NbLi₇O₆ (P1) | HSEsol | V/N: 9 Å3/atom
BiHg₂Ba (Fm-3m) | DFT (r2SCAN) | V/N: 31 Å3/atom